Simulation summary

SnS2 (R-3m, #166), Y_Sn (site 1 of 2), 1 out of 12 by HSEsol → calculated largest eigenvalue gap in the neighborhood of the Fermi level 1.860 eV, calculated energy separation between the highest filled and lowest empty states 0.000 eV; vs measured: undoped SnS2 (phase not stated): band gap 2.18 eV (bulk)
W2CrTeO12 (P1), neutral O interstitial, 32-atom cell by DD-r²SCANH → calculated largest eigenvalue gap in the neighborhood of the Fermi level 2.017 eV, calculated energy separation between the highest filled and lowest empty states 2.017 eV, net magnetic moment of the simulation cell (spin only) 2 μ_B, largest single-site spin moment (m_max) 0.904 μ_B